Calculations on the Nb-Lu pair (Nb_Hf–Lu_Hf) in monoclinic hafnium(IV) oxide (charge +1, spin 1/2, about C1 symmetry, nucleus: Hf with 7 O at 2.03 to 2.29 Å, 2.14 Å from the atom with the most spin) with HSE06 (remark: the isotropic part lacks core polarization) yield an isotropic ¹⁷⁷Hf hyperfine coupling a of -18.1 MHz and an axial ¹⁷⁷Hf hyperfine coupling b (A∥ = a + 2b) of -0.81 MHz.